When an unsupported 8-cation-layer (011) slab cleaved from ferroelectric o-Hf<sub>0.5</sub>Zr<sub>0.5</sub>O<sub>2</sub> (Pca21) (polar c axis, alternating Hf and Zr planes, under -3% biaxial strain, clean surfaces) is calculated with HSE06 on r2SCAN+rVV10 geometries (remark: not checked against measurements; it may have no barrier to the lower form; only metastable; the k-mesh can miss a band edge), the electron affinity from the bulk CBM at the positive polar surface is 1.45 eV and the electron affinity (EA) based on the bulk conduction band edge, on the face with negative polarisation charge is 3.09 eV. When a free-standing (001) film of 2 cation layers cut from tetragonal (P42/nmc) HfO2 (indexed on a 3.6 × 3.6 × 5.2 Å cell, with 2 H2O taken up on each face per 25 Å² cell) is calculated with one-shot HSE06 on r2SCAN+rVV10 orbitals and geometries (remark: not checked against measurements; it may have no barrier to the lower form; sensitive to the arrangement of H; only metastable; the k-mesh can miss a band edge), the electron affinity E<sub>ea</sub> of the termination with the higher vacuum energy, using the bulk conduction band edge is 0.25 eV and the bulk-referenced electron affinity (lower-vacuum-level side) is -0.24 eV. We ran r2SCAN+rVV10 on a substrate-free ZrO<sub>2</sub> film 6 cation layers thick, cut parallel to the (010) plane of the non-polar Pbcn crystal (indexing cell 5.0 Å × 5.6 Å × 5.2 Å, H<sub>2</sub>O uptake of 2 per 26 Å² per side) (remark: not checked against measurements; the Pbcn crystal isn't quite a minimum; it may have no barrier to the lower form; sensitive to the arrangement of H; only metastable; the k-mesh can miss a band edge) and found that its E<sub>vac</sub> − E<sub>CBM</sub>(bulk) averaged over both faces is 1.21 eV.